r²SCAN gives an O atom (neighbours Ga at 1.90 Å (which has 3 O), Ga at 1.91 Å (4 O), Zn at 2.17 Å (5 O), In at 2.19 Å (5 O); 2.96 Å from the defect) at an O vacancy (charge 0; the missing O was bonded to 1 In and 2 Ga; nearest metals Ga at 1.5 Å, Ga at 1.6 Å, In at 2.7 Å, Zn at 3.3 Å and In at 3.5 Å) in In-Ga-Zn oxide (amorphous, 1:3:2 metal atomic ratio) (remark: not checked against measurements; a learned potential made the glass; with the core hole its sign may differ) an initial-state O 1s core-level binding energy shift relative to the O average in the defect-free film of 0.40 eV and an initial-state chemical shift of the O 1s XPS binding energy from the same atom's defect-free value of -0.26 eV.
r2SCAN+rVV10 gives the band of the Ru-O stretch of O bonded to Mo and Ru (one mode per cell) at the reacting site after the step MoO2Cl2 → MoOCl2* + O* on clean (0001) surface of ruthenium (cell area 1.0 nm²) (remark: the product may have lower forms) a mean length of the bonds involved in the stretch of 2.109 angstrom, an axial component of the bond's Cartesian interatomic force constant of 5.2 eV/Å² and a fraction of the band's vibrational character from the assigned motion of 60 %.
r2SCAN+rVV10 gives a neutral As atom on Si's site in H-covered Si(001)-2×1, strained by −3.0% in its plane (2.22 nm² cell) (remark: this method missed its lab check) an E_seg, 9th → 1st (outermost) layer (negative if favorable) of 0.46 eV, a ΔE(9→2), negative when favorable of 0.06 eV, an energy change on moving the atom from the ninth to the third layer, between dimer rows of 0.20 eV, a segregation energy from the ninth to the third atomic layer (under a dimer row), negative if favourable of -0.01 eV, a segregation energy from the ninth to the fourth atomic layer (between the dimer rows), negative if favourable of 0.10 eV and a segregation energy from the ninth to the fourth atomic layer (under a dimer row), negative if favourable of 0.00 eV.
rev-vdW-DF2 with HSE06 band edges predicts that Zr on Ga's site in zinc-blende GaSb [F-43m] (with the pure elements as reservoirs) (remark: an unsure finite-size correction; not checked against measurements) has a ΔHf (EF = E_VBM + Eg/2) of 1.05 eV and a stable charge state q at midgap EF of 1 e.